Calculated properties

1. ordered Ga0.875Al0.125As in F-43m, Al-site Pb (Pb_Al), chemically ordered alloy: DFT-r2SCAN Bader charge of the Pb atom (defect charge +1) 0.60 e, Bader charge of the Pb atom (defect charge 0) 0.58 e